| formula | symmetry | system | method | E_form [eV/atom] | measured |
|---|---|---|---|---|---|
| LiTaW3Si8N16 | R3m, No. 160 | - | r²SCAN | -1.12 | - |
| ordered HgAs1.5P0.5 | C2, No. 5 | - | r²SCAN | 0.00 | - |
| beta-SnSe | - | - | rev-vdW-DF2 | -0.46 | formation enthalpy = -94.5 kJ/mol (β, 298 K) |
| HgSe | Pnma, No. 62 | - | r²SCAN | -0.23 | HgSe (F-43m): formation enthalpy = -10.4 kcal/mol (298 K) |
| XeF2 | P63/mmc | - | HSE06+D3 | -0.59 | XeF2 (solid, I4/mmm): formation enthalpy = -162.8 kJ/mol, or -0.5624 eV/atom (298.15 K) |
| Cd2GeTe4 | I-4, No. 82 | - | r²SCAN+rVV10 | -0.31 | - |
| V2W2O11 | P-1, No. 2 | without spin polarization | r²SCAN+U | -2.23 | - |
| Mg2AlB4O | R-3m | - | r²SCAN | -0.79 | - |
| Bi2SbTe | R-3m, No. 166 | - | r²SCAN+rVV10 | -0.04 | - |
| MgNi2Pb | Fm-3m, No. 225 | - | r²SCAN | 0.02 | - |
| MnHg2In4Sn2 | P2/m, No. 10 | - | r²SCAN | 0.02 | - |
| KPrCdS3 | R3m, No. 160 | - | r²SCAN | -1.67 | - |
| PrBi2 | P21/c, No. 14 | - | r²SCAN+rVV10 | -0.79 | - |
| Y8CP6 | Fm-3m | - | r²SCAN | -1.56 | - |
| Al5Ge3 | Pmma, No. 51 | - | r²SCAN | 0.04 | - |
| Li5Be2Si2 | P-3m1, No. 164 | - | r²SCAN | -0.18 | - |
| Ti5WO13 | C2, No. 5 | - | HSE06 | -2.93 | - |
| Ba7Ca2Mn5O20 | Amm2 | - | r²SCAN+U | -2.64 | - |
| MgTiSb2F12 | P3, No. 143 | - | r²SCAN+rVV10 | -3.10 | - |
| Ge4Se3 | P-31m, No. 162 | - | HSE06 | -0.18 | - |
| TlLa2NbMo2O12 | P-1, No. 2 | - | r²SCAN | -2.77 | - |
| Ba(BrO3)2 | Pa-3, No. 205 | - | r²SCAN+rVV10 | -0.71 | Ba(BrO3)2 (phase not stated): formation enthalpy = -171.65 kcal/mol (298 K) |
| ordered In0.25Al0.75As | P-43m, No. 215 | - | r²SCAN+rVV10 | -0.54 | - |
| TlAlTe2 | I-42d, No. 122 | - | HSE06+D3 | -0.43 | - |
| Sc3ZnB5 | Cmcm, No. 63 | - | r²SCAN | -0.77 | - |
| CuAsTe | Pnma, No. 62 | - | r²SCAN | -0.07 | - |
| PdBi3 | Im-3, No. 204 | - | r²SCAN+rVV10 | -0.13 | - |
| LiCu3Ti2O6 | C2/m, No. 12 | - | r²SCAN+U | -2.19 | - |
| W7N | I4/m, No. 87 | - | r²SCAN | 0.08 | - |
| MnNi2Al3 | P-3m1 | - | r²SCAN | -0.50 | - |
| GaSbSe | Pnma | - | r²SCAN+rVV10 | -0.43 | - |
| NbTc4Si3 | I4/mcm | - | r²SCAN | -0.46 | - |